DFT results

TaV5 (C2/m) by r²SCAN+D3(BJ) => volume 13.8 Å³/atom
NaSc2BiO6 (R3), at 8 GPa by DFT-PBEsol => volume 12.0 Å³/atom
Cs$_{3}$TeO$_{4}$F (P$\bar{4}$3m) by PBEsol+D4 => volume 25.1 Å³/atom
BaSrLaHfO6 (Cm) by MACE-MPA-0 (machine-learned potential) => volume 16.5 Å³/atom
Ag$_{2}$RhZr (I4/mmm) by MS2 => volume 16.7 Å³/atom
Mg2Hg4Se5S (Cm) by hybrid DFT (HSE06) => volume 27.7 Å³/atom
NaKCs$_{2}$OAt$_{2}$ (Immm) by SG4 => volume 39.4 Å³/atom
TaSnF$_{6}$ (Fm$\bar{3}$m) by PET-OMat-S (machine-learned potential) => volume 21.8 Å³/atom
SnGe$_{5}$SiC (Pm) by PET-OMAD-S (machine-learned potential) => volume 20.4 Å³/atom
OsSi4P4 (P1), +3% uniaxial strain along [010] by DFT (r2SCAN) => volume 17.2 Å³/atom
Cs2V2TeSSe4 (P1) by DFT-PBEsol => volume 30.2 Å³/atom
RhMoVTa (F$\bar{4}$3m) by DFT-PBEsol => volume 14.8 Å³/atom
GaInNa$_{2}$Se$_{4}$ (I$\bar{4}$2m) by DFT (r2SCAN) => volume 28.6 Å³/atom
HfZrC2 (P4/mmm) by DFT-PBEsol => volume 12.5 Å³/atom
AgPdSrK (Amm2) by SevenNet-l3i5 (machine-learned potential) => volume 31.6 Å³/atom
LiBrF4 (I-4) by PET-MAD-S 1.6 (machine-learned potential) (remark: doubtful: it relaxed to a cell whose proportions differ from the given one's by over 8%) => volume 14.8 Å³/atom